DFT results

## trigonal TiSn$_2$NbSe$_8$ (P3m1, no. 156), (0001)-plane biaxial strain: -3%
rVV10 results
D(E) averaged from about 0.4 eV below to about 0.4 eV above E$_F$: 0.364 states/eV per atom
energy difference ΔE with respect to the unstrained lattice: 17.67 meV/atom
direction-averaged in-plane stress σ$_{ip}$ (positive for tension): -3.989 GPa

## orthorhombic NbWC$_2$ (Pmm2, no. 25)
WC results
D(E) averaged from about 0.4 eV below to about 0.4 eV above E$_F$: 0.529 states/eV per atom